Calculated properties

Li6N4Zn3 [P3m1] by r²SCAN -> formation energy -0.42 eV/atom
Na2O2Sr [P-3m1] by r²SCAN -> static dielectric constant 10.4